DFT results

With GGA-PBEsol, we obtain for LuYBa2O5 (P1) a volume of 17.7 Å³ per atom.
Calculations on Ta6O (C2/m) (biaxially strained by +2.4% in the (001) plane) with HSE yield a volume of 16.6 Å³ per atom.
With GGA-PBEsol, we obtain for Ga5AsSb4 (Cm) a volume of 27.3 Å³ per atom.
Calculations on τ-AlMn (P4/mmm) with GGA-PBEsol yield a volume of 12.7 Å³ per atom.